{"formula": "Rh₃NiNb₂", "sg": "Cmmm", "xc": "r2SCAN", "average interband dielectric loss factor ε″ over the 800–2500 nm band": 45}
{"formula": "Fe₇CoSr₈O₂₄", "sg": "Pm3̄m", "xc": "r²SCAN+U", "mean Bader effective charge Q_B of Sr [e]": 1.63, "mean Bader effective charge Q_B of Co [e]": 1.77, "mean Bader effective charge Q_B of Fe [e]": 1.97, "mean Bader effective charge Q_B of O [e]": -1.19}
{"formula": "ThGaKCl₆", "sg": "P3̄1c", "xc": "HSE06", "computed direct band gap [eV]": 4.66, "bandgap calculated with spin–orbit coupling (SOC) [eV]": 4.63, "computed direct band gap with SOC [eV]": 4.67}
{"formula": "Ho₂PmTl₃Se₆", "sg": "C2/m", "xc": "r²SCAN+rVV10", "electron DOS mass m_de [m₀]": 3.4, "N_C (300 K) [per cm³]": 1.6e+20, "energy separation between the two lowest conduction bands [eV]": 0.05, "m_h [m₀]": 0.28, "effective hole mass for density of states calculations [m₀]": 0.30, "effective DOS N_v (T = 300 K) [per cm³]": 4.2e+18}
{"formula": "glaserite-type V₂ScK₃O₈", "xc": "r2SCAN", "O 2p PDOS per atom integrated over occupied states": 4.9, "mean energy of the filled oxygen 2p states measured from the valence band edge [eV]": -1.82}
{"formula": "IrCeLiH₆", "sg": "F4̄3m", "xc": "r2SCAN", "shortest Ir–H distance [angstrom]": 1.70, "shortest Ce–H distance [angstrom]": 2.55, "shortest Li–H distance [angstrom]": 2.55}
{"formula": "FrIF₆", "sg": "R3̄", "xc": "r2SCAN", "m* of holes parallel to the (001) plane [m₀]": 9.3, "c-axis hole effective mass [m₀]": 23}
{"formula": "AuNa₂TeI₆", "sg": "P1", "xc": "r²SCAN+rVV10", "CBM effective mass [m₀]": 2.50}
{"formula": "ZrFeF₆", "sg": "Immm", "xc": "r²SCAN+U", "Fe 3d PDOS per atom integrated over occupied states": 6.1, "mean energy of the filled iron 3d states measured from the valence band edge [eV]": -3.35, "Zr 4d PDOS per atom integrated over occupied states": 1.5, "mean energy of the filled zirconium 4d states measured from the valence band edge [eV]": -6.40, "F 2p PDOS per atom integrated over occupied states": 5.6, "mean energy of the filled fluorine 2p states measured from the valence band edge [eV]": -5.44}
{"formula": "HfTi2Ni2Pd2As4", "sg": "Pm", "xc": "r2SCAN", "electric field gradient V_zz at Hf [×10²¹ V/m²]": 11.2, "EFG asymmetry (Hf)": 0.82, "magnitude of the Hf quadrupole coupling constant [MHz]": 909, "highest zero-field quadrupole resonance frequency of the Hf nuclei [MHz]": 181}
{"formula": "Pd₄Sr₄Si₃", "sg": "C2/c", "xc": "r2SCAN", "volume per atom [A^3/atom]": 22.5}
{"formula": "VNiZn2", "sg": "P4/mmm", "xc": "r2SCAN", "mean Bader effective charge Q_B of V [e]": 0.60, "mean Bader effective charge Q_B of Ni [e]": -0.26, "mean Bader effective charge Q_B of Zn [e]": -0.17}
{"formula": "Mo₄Nb₄Ta₃", "sg": "C2/m", "xc": "r2SCAN", "volume-normalized absorption cross section of a small nanosphere in water (400–700 nm) [μm²/μm³]": 12, "volume-normalized absorption cross section of a small nanosphere in water (700–1350 nm) [μm²/μm³]": 4.0}
{"formula": "SnIr₄Sc₅", "sg": "P4/mmm", "xc": "r2SCAN", "ρλ figure of merit along the worst transport axis [×10⁻¹⁶ Ω m²]": 24.5}
{"formula": "As₃Se₄", "sg": "C2/m", "xc": "r²SCAN+rVV10", "unscreened intraband plasma energy [eV]": 3.09, "lowest principal unscreened plasma frequency [eV]": 1.64, "ħω of the lowest plasmon [eV]": 19.54, "α_s (opaque sample) [%]": 37, "visible light transmission (VLT) through a 10 nm film [%]": 13, "hyperbolic spectral bandwidth Δ(ħω) [eV]": 0.07}
{"formula": "Ni₃Sm₂Si₅", "sg": "Ibam", "xc": "r2SCAN", "mean Bader effective charge Q_B of Sm [e]": 1.51, "mean Bader effective charge Q_B of Ni [e]": -0.74, "mean Bader effective charge Q_B of Si [e]": -0.16}
{"formula": "Ru₄SrP₁₂", "sg": "Im3̄", "case": "99Ru Mössbauer resonance", "xc": "r2SCAN", "δ_IS (Ru, rel. to Ru metal) [mm/s]": -0.23, "nuclear quadrupole coupling constant of ruthenium [mm/s]": 0.66, "electric field gradient V_zz at Ru [×10²¹ V/m²]": 8.47, "EFG asymmetry (Ru)": 0.00}
{"formula": "CrCsCl₃", "sg": "C2/c", "xc": "HSE06", "computed direct band gap [eV]": 3.32}
{"formula": "VIrTe₄", "sg": "Cm", "xc": "r²SCAN+rVV10", "magnetic moment [Bohr magnetons per atom]": 0.00}
{"formula": "MgSrSb₂", "sg": "P4/nmm", "xc": "r²SCAN+rVV10", "hyperbolic spectral bandwidth Δ(ħω) [eV]": 1.38, "average interband dielectric loss factor ε″ over the 800–2500 nm band": 5.0}
{"formula": "Ga₅CoYb", "sg": "P4/mmm", "xc": "r2SCAN", "formation enthalpy [eV/atom]": -0.42}
{"formula": "AlCaH₅", "sg": "P2₁/c", "xc": "r²SCAN + spin-orbit coupling", "spin-orbit-induced spin splitting in the valence band [meV]": 0.00, "spin-splitting coefficient α_VB [eV Å]": 0.00, "spin splitting of the conduction band [meV]": 0.00, "spin-splitting coefficient α_CB [eV Å]": 0.00}
{"formula": "HfNiBaS₃", "sg": "P2₁/m", "xc": "HSE06", "computed energy band gap [eV]": 0.00}
{"formula": "AgMg₆La₂", "sg": "C2/m", "xc": "r2SCAN", "volume-normalized absorption cross section of a small nanosphere in water (400–700 nm) [μm²/μm³]": 22, "volume-normalized absorption cross section of a small nanosphere in water (700–1350 nm) [μm²/μm³]": 4.9}
{"formula": "C₅H₉N₉O₂S", "sg": "P1̄", "xc": "r²SCAN+rVV10", "stiffness matrix element C24 [GPa]": 4.7, "stiffness matrix element C25 [GPa]": -2.6, "stiffness matrix element C26 [GPa]": -12.1, "stiffness matrix element C34 [GPa]": 6.6, "stiffness matrix element C35 [GPa]": 5.7, "stiffness matrix element C36 [GPa]": -3.6}
{"formula": "NaDyIn2Cl6", "sg": "R3", "xc": "r²SCAN+rVV10", "electron DOS mass m_de [m₀]": 0.90, "N_C (300 K) [per cm³]": 2.1e+19, "energy separation between the two lowest conduction bands [eV]": 0.34, "m_h [m₀]": 2.4, "effective hole mass for density of states calculations [m₀]": 7.9, "effective DOS N_v (T = 300 K) [per cm³]": 5.6e+20}
{"formula": "Fe3(AsO4)2(O2)4", "sg": "P1", "xc": "r²SCAN+U", "magnetic moment [Bohr magnetons per atom]": 0.19}
{"formula": "HfAgKCl₆", "sg": "P3̄1c", "xc": "r²SCAN+rVV10", "K 3p PDOS per atom integrated over occupied states": 6.0, "mean energy of the filled potassium 3p states measured from the valence band edge [eV]": -12.16, "Ag 4d PDOS per atom integrated over occupied states": 9.9, "mean energy of the filled silver 4d states measured from the valence band edge [eV]": -1.33, "Hf 5d PDOS per atom integrated over occupied states": 2.4, "Cl 3p PDOS per atom integrated over occupied states": 5.5}
{"formula": "RbOH", "sg": "P2₁/m", "xc": "r²SCAN + spin-orbit coupling", "spin-orbit-induced spin splitting in the valence band [meV]": 0.00, "spin-splitting coefficient α_VB [eV Å]": 0.00, "spin splitting of the conduction band [meV]": 0.00, "spin-splitting coefficient α_CB [eV Å]": 0.00}
{"formula": "pyrochroite MnO₂H₂", "sg": "P3̄m1", "xc": "r²SCAN+U+rVV10", "magnitude of the O quadrupole coupling constant [MHz]": 7.35, "highest zero-field quadrupole resonance frequency of the O nuclei [MHz]": 2.21, "electric field gradient V_zz at H [×10²¹ V/m²]": 4.31, "EFG asymmetry (H)": 0.00, "magnitude of the H quadrupole coupling constant [MHz]": 0.298, "highest zero-field quadrupole resonance frequency of the H nuclei [MHz]": 0.223}
{"formula": "CdAg₂GeTe₂Se₂", "sg": "Fmm2", "xc": "r²SCAN+rVV10", "magnitude of the Ge quadrupole coupling constant [MHz]": 5.54, "highest zero-field quadrupole resonance frequency of the Ge nuclei [MHz]": 0.917, "electric field gradient V_zz at Te [×10²¹ V/m²]": 47.9, "EFG asymmetry (Te)": 0.62, "electric field gradient V_zz at Se [×10²¹ V/m²]": 28.4, "EFG asymmetry (Se)": 0.18}
{"formula": "PbAlRuO6", "sg": "P-31c", "xc": "r2SCAN", "CBM effective mass [m₀]": 2.20}